Compound & Space group & Functional & Result \\
\hline
CuTcCl6 & C2/m & r²SCAN+U+rVV10 & minimum Cu–Cl interatomic distance 2.30 angstrom; minimum Tc–Cl interatomic distance 2.31 angstrom \\
C$_{12}$H$_{12}$Cl$_{6}$Cu$_{2}$Zr & P2$_{1}$/m & r²SCAN+rVV10 & minimum C–H interatomic distance 1.08 angstrom; minimum Cu–C interatomic distance 2.12 angstrom; minimum Cu–Cl interatomic distance 2.29 angstrom; minimum Zr–Cl interatomic distance 2.44 angstrom \\
Cs$_{2}$PaNpSe$_{4}$ & P2/m & r²SCAN+rVV10 & minimum Pa–Se interatomic distance 2.91 angstrom; minimum Np–Se interatomic distance 2.96 angstrom; minimum Cs–Se interatomic distance 3.55 angstrom \\
MnCuAu14 & Amm2 & r2SCAN & minimum Cu–Au interatomic distance 2.78 angstrom; minimum Mn–Au interatomic distance 2.79 angstrom; d$_{NN}$(Au–Au) 2.84 angstrom \\
LaSe$_{2}$F & Imma & r2SCAN & minimum La–F interatomic distance 2.42 angstrom; d$_{NN}$(Se–Se) 2.45 angstrom \\
Y$_{3}$TeI$_{7}$ & P3m1 & r²SCAN+rVV10 & minimum Y–Te interatomic distance 2.97 angstrom; minimum Y–I interatomic distance 3.03 angstrom \\
tavorite-type LiMn(PO$_{4}$)F & - & r²SCAN+U & minimum P–O interatomic distance 1.53 angstrom; minimum Li–F interatomic distance 1.88 angstrom; minimum Mn–O interatomic distance 1.88 angstrom \\
Hf$_{3}$Ru$_{4}$Ga & R-3m & r2SCAN & minimum Hf–Ru interatomic distance 2.66 angstrom; minimum Ru–Ga interatomic distance 2.72 angstrom \\
C$_{5}$H$_{6}$N$_{2}$NiO$_{6}$ & P-1 & r²SCAN+U+rVV10 & minimum Ni–O interatomic distance 1.99 angstrom \\
La$_{5}$GeS$_{5}$ & C2/m & r²SCAN+rVV10 & minimum La–S interatomic distance 2.89 angstrom; minimum La–Ge interatomic distance 2.96 angstrom \\
Zr$_{2}$Ir$_{2}$BiAs & Pm & r2SCAN & minimum Zr–Ir interatomic distance 2.60 angstrom; minimum Ir–As interatomic distance 2.63 angstrom; minimum Ir–Bi interatomic distance 2.73 angstrom \\
AgVTeO5 & P21/c & r2SCAN & minimum V–O interatomic distance 1.65 angstrom; minimum Te–O interatomic distance 1.92 angstrom; minimum Ag–O interatomic distance 2.36 angstrom \\
MnPd$_{4}$PtAs & P4/mmm & r2SCAN & minimum Pd–As interatomic distance 2.49 angstrom; minimum Mn–Pd interatomic distance 2.79 angstrom; minimum Pd–Pt interatomic distance 2.79 angstrom \\
Ti$_{2}$Ta$_{3}$Al$_{3}$ & Pmmm & r2SCAN & d$_{NN}$(Al–Al) 2.82 angstrom; minimum Ta–Al interatomic distance 2.82 angstrom; minimum Ti–Ta interatomic distance 2.82 angstrom \\
NaCa$_{2}$InF$_{8}$ & Pmmm & r2SCAN & minimum In–F interatomic distance 2.13 angstrom; minimum Ca–F interatomic distance 2.23 angstrom; minimum Na–F interatomic distance 2.36 angstrom \\
Ca$_{2}$Au$_{4}$Zn$_{3}$Al & P-4m2 & r2SCAN & minimum Au–Zn interatomic distance 2.51 angstrom; minimum Au–Al interatomic distance 2.59 angstrom; minimum Ca–Zn interatomic distance 3.30 angstrom \\
HfSeS & P21/m & r²SCAN+rVV10 & minimum Hf–S interatomic distance 2.54 angstrom; minimum Hf–Se interatomic distance 2.66 angstrom \\
Sc$_{3}$Ni$_{4}$Sn$_{2}$Si$_{2}$ & Immm & r2SCAN & minimum Ni–Si interatomic distance 2.38 angstrom; minimum Ni–Sn interatomic distance 2.60 angstrom; minimum Sc–Ni interatomic distance 2.67 angstrom; minimum Sc–Sn interatomic distance 2.78 angstrom \\
FeNi$_{15}$Al$_{4}$ & P4/mmm & r2SCAN & minimum Fe–Ni interatomic distance 2.47 angstrom; d$_{NN}$(Ni–Ni) 2.47 angstrom; minimum Ni–Al interatomic distance 2.49 angstrom \\
C₄H₈AgFN₈ & No. 2 & r²SCAN+rVV10 & minimum N–H interatomic distance 1.01 angstrom; minimum C–N interatomic distance 1.17 angstrom; minimum H–F interatomic distance 1.70 angstrom; minimum Ag–N interatomic distance 2.08 angstrom \\
VSbO$_{2}$Cl & P2$_{1}$/m & r²SCAN+U & minimum Sb–O interatomic distance 2.00 angstrom; minimum V–O interatomic distance 2.14 angstrom; minimum V–Cl interatomic distance 2.50 angstrom \\
Na$_{2}$CaUTe$_{4}$ & P2/m & r²SCAN+rVV10 & minimum U–Te interatomic distance 3.04 angstrom; minimum Ca–Te interatomic distance 3.15 angstrom; minimum Na–Te interatomic distance 3.17 angstrom \\
Y$_{5}$Ag$_{4}$Al & P4/mmm & r2SCAN & minimum Y–Ag interatomic distance 3.12 angstrom; minimum Y–Al interatomic distance 3.14 angstrom \\
Pd$_{6}$Au$_{2}$Si & Amm2 & r2SCAN & minimum Pd–Si interatomic distance 2.41 angstrom; minimum Pd–Au interatomic distance 2.75 angstrom; d$_{NN}$(Pd–Pd) 2.78 angstrom \\
Nb6IrAu & Pm-3 & r2SCAN & d$_{NN}$(Nb–Nb) 2.54 angstrom; minimum Nb–Ir interatomic distance 2.88 angstrom; minimum Nb–Au interatomic distance 2.91 angstrom \\
PtSnP & P2$_{1}$/c & r2SCAN & minimum Pt–P interatomic distance 2.40 angstrom; minimum Sn–P interatomic distance 2.57 angstrom \\
Ag$_{5}$Zn$_{2}$Al$_{5}$ & C2/m & r2SCAN & minimum Zn–Al interatomic distance 2.74 angstrom; minimum Ag–Al interatomic distance 2.76 angstrom \\
CaHfZn$_{2}$ & P4/mmm & r2SCAN & minimum Hf–Zn interatomic distance 2.83 angstrom; minimum Ca–Zn interatomic distance 3.15 angstrom \\
La$_{2}$Pt$_{6}$BSb & Cm & r2SCAN & minimum Pt–B interatomic distance 2.10 angstrom; minimum Pt–Sb interatomic distance 2.58 angstrom; minimum La–Pt interatomic distance 2.91 angstrom \\
NaAuSnTe$_{2}$ & P2/c & r²SCAN+rVV10 & minimum Au–Te interatomic distance 2.65 angstrom; minimum Au–Sn interatomic distance 2.76 angstrom; minimum Na–Te interatomic distance 3.24 angstrom \\
La12MgGe5 & Immm & r2SCAN & d$_{NN}$(Ge–Ge) 2.53 angstrom; minimum La–Ge interatomic distance 3.06 angstrom; minimum La–Mg interatomic distance 3.55 angstrom \\
Rb2Li2SeS & P4mm & r²SCAN+rVV10 & minimum Li–S interatomic distance 2.57 angstrom; minimum Li–Se interatomic distance 2.63 angstrom; minimum Rb–Li interatomic distance 3.30 angstrom; minimum Rb–Se interatomic distance 3.40 angstrom \\